Calculated properties

According to DFT-PBEsol, titanium disilicide (space group No. 180) (C40 crystal, stretched in the [0001] direction, cell otherwise free to relax) (remark: not checked against measurements; in r2SCAN an instability sets in before the peak) has an engineering strain corresponding to the ideal tensile strength of 20 %.

At the DFT-PBEsol level, indium sesquioxide (space group No. 206) (bixbyite structure, uniaxial tension along [111], other stresses relaxed) (remark: not checked against measurements; earlier instabilities weren't tested) shows an engineering strain corresponding to the ideal tensile strength of 12.5 %.

According to DFT (r2SCAN), HfC (space group Fm-3m) (in tension along [110], other stresses relaxed) (remark: not checked against measurements; in r2SCAN an instability sets in before the peak) has an engineering strain corresponding to the ideal tensile strength of 27.5 %.

At the RPBE level, gallium(III) antimonide (space group No. 216) (tensile loading in the [100] direction, uniaxial stress state) (remark: not checked against measurements) shows an engineering strain corresponding to the ideal tensile strength of 27.5 %.

According to DFT (r2SCAN), zirconium mononitride (space group No. 225) (tensile loading in the [210] direction, uniaxial stress state) (remark: not checked against measurements) has an engineering strain corresponding to the ideal tensile strength of 15 %.

At the optB88-vdW level, tin(IV) sulfide (space group No. 164) (1T, uniaxial stress, tensile along [2-1-10], other stress components fully relaxed) (remark: not checked against measurements; in r2SCAN+rVV10 an instability sets in before the peak) shows an engineering strain corresponding to the ideal tensile strength of 27.5 %.